formula	space group	system	functional	result	expt.
low quartz (silicon(IV) oxide)	-	(0001) surface, 7.3 Å film	r²SCAN	ionization potential (IP) 8.8 eV	SiO2 (amorphous): ionisation energy = 9.4 eV
P2SrZn2	C2/m	-	r²SCAN	cell volume per atom 20 Å3/atom	-
Ba4InScSe10Y2	Cm	-	r²SCAN	conduction-band effective mass 0.54 m₀	-
theta-aluminium oxide(100)	-	5.7 Å film	GGA-PBE	conduction band minimum below the vacuum level 2.7 eV	Al2O3 (phase not stated): electron affinity = 1.92 eV